First-principles data

F_O in low-density a-InGaZnO$_{4}$ (5.24 g/cm³), O site, original bond lengths 1.91 Å (Ga), 1.95 Å (Zn), 2.17 Å (In) by r²SCAN (remark: a learned potential made the glass; not checked against measurements; one site in one model) => transition level below conduction band (+1/-1) -0.29 eV